Calculated properties

## MgZrPtAg in F-43m, (110) surface, 9.3 Å film
BLYP results
calculated band gap: 0.00 eV